Relaxed structures from a DFT study of one impact of a neutral 75 eV Ar atom on fluorinated monoclinic HfO2(-111), with 18.3 F per nm²; incident along the normal, aimed at a point 0.1 Å from the highest Hf atom, on a line that passes 0.54 Å from F 1.8 Å above the top and 0.10 Å from Hf at the top

They can include metastable forms, forms that only their symmetry keeps from distorting, and reference structures, such as a clean host or a free molecule. Many lattices were held, and may come from another functional. Learned potentials proposed many of the starting structures, and made any amorphous part.

A slab after an impact (47 F, 36 Hf and 48 O atoms, net moment 1 μB), relaxed in r2SCAN with the first 45 atoms held:
131
Lattice="11.8704 0 0 -4.9449 11.0328 0 0 0 24.8" pbc="T T F"
F 9.338 1.95 2.002
F 3.736 5.632 2
F -1.868 9.308 2
F 6.496 1.331 2.55
F 0.893 5.012 2.549
F 7.156 8.689 2.55
F 2.478 2.905 2.79
F 8.741 6.584 2.793
F 3.136 10.257 2.793
F -0.059 2.375 2.91
F 6.208 6.051 2.912
F 0.603 9.726 2.913
F 7.902 3.656 3.112
F 2.297 7.333 3.113
F -3.308 11.009 3.113
F 10.588 0.273 3.436
F 4.982 3.952 3.436
F -0.624 7.63 3.437
O 4.238 0.622 3.831
Hf 9.644 2.478 3.787
O -1.368 4.301 3.831
Hf 4.039 6.155 3.787
O 4.898 7.978 3.832
Hf -1.566 9.832 3.787
Hf 6.326 0.195 4.047
Hf 0.721 3.875 4.045
Hf 6.986 7.552 4.046
Hf 3.796 2.488 4.232
Hf -1.809 6.166 4.234
Hf 4.457 9.844 4.234
F 8.348 0.873 4.5
F 2.743 4.551 4.499
F -2.862 8.229 4.502
Hf 0.484 0.349 4.714
Hf 6.749 4.027 4.713
Hf 1.144 7.705 4.713
F 1.806 2.053 4.871
O 5.873 2.157 4.941
F 8.072 5.729 4.874
O 0.267 5.835 4.941
F 2.467 9.407 4.875
O 6.533 9.512 4.942
O -0.677 2.062 5.205
O 5.588 5.74 5.205
O -0.017 9.419 5.206
O 8.444 3.176 5.424
O 2.909 6.91 5.452
O -2.707 10.585 5.47
O 3.801 2.932 6.169
O -1.768 6.671 6.2
O 4.481 10.283 6.167
O 6.618 0.17 6.449
O 1.014 3.9 6.464
O 7.263 7.497 6.481
O 0.224 0.295 6.812
O 6.484 3.972 6.825
O 0.901 7.62 6.831
O -1.503 4.116 6.947
Hf 5.515 1.957 7.066
Hf -0.159 5.624 7.149
Hf 6.197 9.337 7.084
O 4.233 0.409 7.196
Hf -0.327 2.329 7.275
Hf 6.001 5.997 7.345
O 4.894 7.787 7.299
Hf 0.396 9.668 7.301
O 9.622 1.716 7.485
Hf 8.496 3.493 7.473
Hf 2.966 7.188 7.459
Hf -2.657 10.834 7.541
O 4.028 5.373 7.589
O -1.51 9.05 7.646
Hf 8.366 0.164 7.699
Hf 2.736 3.774 7.7
Hf -2.826 7.486 7.768
O 2.491 9.241 8.038
O 1.663 1.921 8.093
O 8.076 5.552 8.1
O -3.899 9.23 8.135
O 7.229 1.901 8.222
O 1.695 5.669 8.345
O 4.414 2.832 8.61
O 5.14 10.233 8.647
F -0.103 3.976 8.84
O -1.15 6.505 8.755
O 6.04 6.23 9.416
O 0.5 9.971 9.38
O 2.91 0.268 9.544
O -0.546 1.634 9.508
O 8.922 3.59 9.563
O 3.294 7.374 9.657
O 8.116 0.13 9.931
O 2.389 3.657 9.945
F 6.424 3.731 9.883
F -4.443 10.674 10.025
Hf 2.279 9.254 10.116
Hf 1.505 1.645 10.193
Hf 7.776 5.386 10.196
O -3.214 7.296 10.19
F 0.84 7.492 10.227
F 5.611 1.305 10.41
Hf 2.175 5.704 10.392
Hf 10.265 0.013 10.476
Hf 4.452 3.285 10.545
F 6.344 8.491 10.531
Hf -1.126 3.31 10.611
Hf -1.149 7.068 10.764
Hf 7.597 2.063 10.936
F 0.305 5.094 11.023
O 4.088 5.189 11.004
Hf -0.68 10.74 11.001
Hf 4.909 7.07 11.125
O -1.655 8.978 11.069
F -2.073 5.266 11.225
F 4.11 9.225 11.225
O 9.609 1.747 11.338
Hf -3.72 9.137 11.341
F 3.296 1.891 11.467
F 1.167 9.685 11.72
F 0.436 2.426 11.814
F 7.976 3.871 11.816
F 6.682 6.067 11.783
F -2.994 10.98 11.886
F 2.585 6.901 11.971
F 5.69 3.007 12.069
F 6.352 10.364 12.091
F 7.366 1.012 12.476
F -0.564 6.965 12.577
F 4.415 0.099 12.847
F 5.021 7.469 12.966
F 8.071 8.288 12.996
